formula; symmetry; system; functional; remark; result
gaseous PCl2(OSiMe3); -; name: dichloro(trimethylsiloxy)phosphine; G0W0@ωB97X-D3(BJ)//ωB97X-D3(BJ); not checked against measurements; "electron binding energy of occupied level 14, numbered downward from the highest with degenerate levels taken together 20.2 eV; electron binding energy of occupied level 15, numbered downward from the highest with degenerate levels taken together 22.4 eV; electron binding energy of occupied level 16, numbered downward from the highest with degenerate levels taken together 23.4 eV; electron binding energy of occupied level 17, numbered downward from the highest with degenerate levels taken together 24.8 eV; electron binding energy of occupied level 18, numbered downward from the highest with degenerate levels taken together 26.0 eV; electron binding energy of occupied level 19, numbered downward from the highest with degenerate levels taken together 32.0 eV"
rutile TiO2; P42/mnm; Ir on Ti's site, net spin 0 μB at charge -1 and 1 μB at charge -2; HSE; depends on the cell's size; "mass-weighted lattice relaxation ΔQ between the -1 and -2 charge states 3.02 amu^½ Å; ΔR_max between charge states -1 and -2 0.13 Å"
amorphous 1:1:4 indium-gallium-zinc oxide; -; "O atom (bonded to 1 Ga and 2 Zn; 3.24 Å from the defect) at interstitial H (charge +1; as a hydroxyl; nearest metals Zn at 2.4 Å, In at 2.5 Å, Zn at 2.5 Å, In at 2.6 Å and Zn at 2.7 Å)"; r²SCAN; "not checked against measurements; a learned potential made the glass; includes a lasting rearrangement of the glass; without the cell's charged background, about 0.2 eV higher per unit of positive charge; with the core hole its sign may differ"; "O 1s XPS binding energy shift (initial-state approximation) referenced to the mean of all O sites in the defect-free film 0.12 eV; initial-state oxygen 1s core-electron binding energy minus that of the same atom without the defect 0.00 eV"
hafnium oxide (HfO2); No. 29; zirconium–oxygen defect pair (Zr_Hf–O_i), charge -1, spin 1/2, about C1 symmetry, nucleus: Hf with 7 O at 2.05 to 2.22 Å, 2.07 Å from the atom with the most spin; HSE; "this charge is never the stable one; the electron may be partly the host's own; the isotropic part lacks core polarization"; "smallest-magnitude principal value of the ¹⁷⁷Hf hyperfine tensor -11.6 MHz; hafnium-177 hyperfine interaction tensor eigenvalue with the middle absolute value -11.7 MHz; principal component of A(¹⁷⁷Hf) with the largest absolute value -13.0 MHz"
gaseous SeMe(NHtBu); -; name: (tert-butylamido)(methyl)selenium; G0W0@ωB97X-D3(BJ)//ωB97X-D3(BJ); -; "electron binding energy of occupied level 7, numbered downward from the highest with degenerate levels taken together 13.2 eV; electron binding energy of occupied level 8, numbered downward from the highest with degenerate levels taken together 14.0 eV; electron binding energy of occupied level 9, numbered downward from the highest with degenerate levels taken together 14.7 eV; electron binding energy of occupied level 10, numbered downward from the highest with degenerate levels taken together 15.4 eV; electron binding energy of occupied level 11, numbered downward from the highest with degenerate levels taken together 16.1 eV; electron binding energy of occupied level 12, numbered downward from the highest with degenerate levels taken together 18.3 eV"
hydroxylated low-cristobalite SiO2(101) with 4.9 non-geminal silanols per nm²; -; "etch step H(g) → H (on its neighbour O), with none of the surface's bonds parted, though O-Si is stretched to 2.3 Å (the first reaction of H• near the Si-O back bond of (*O)2(*S)SiF; S in place of one of the site's O neighbours), 1.63 nm² cell"; transition-state theory on HSE06-D3(BJ)//r2SCAN+rVV10; "this method missed its lab check on barriers; another bond may react more easily; semilocal DFT tends to lower or remove radicals' barriers"; "log10 of the rate per vacant site in s⁻¹ for barrier crossing from the gas phase, 1 Torr and 25 °C -22.6; log10 of the rate per vacant site in s⁻¹ for barrier crossing from the gas phase, 1 Torr and 250 °C -10.8; log10 of the rate per vacant site in s⁻¹ for barrier crossing from the gas phase, 1 Torr and 600 °C -4.4"
β-Si3N4(0001) with respective NH2 and NH surface densities of 6.0 and 6.0 nm⁻²; -; "reaction N-AlEt2* + NH3 + NH3 → N-AlEt(NH2)* + C2H6 + NH3 (co-reactant's ligand exchange; following N-H* + AlEt3 → N-AlEt2* + C2H6; the grafted Al is bonded to one N and two NH2 of the surface), 1.50 nm² cell"; r2SCAN+rVV10; charges from the smooth valence density; "Bader atomic charge on the reacting Al centre at the saddle point 2.36 e; Bader atomic charge on the reacting C centre at the saddle point -0.51 e"
CO overlayer on RuAl(110) with both Al and Ru exposed; -; 1.01 nm² cell; rev-vdW-DF2; -; "electron work function at a surface coverage of 1.0 nm⁻² 5.21 eV; Bader net charge per adsorbed species (mean) at 1.0/nm² -0.28 e; electron work function at a surface coverage of 3.9 nm⁻² 5.88 eV; Bader net charge per adsorbed species (mean) at 3.9/nm² -0.26 e; electron work function at a surface coverage of 5.9 nm⁻² 6.23 eV; Bader net charge per adsorbed species (mean) at 5.9/nm² -0.25 e"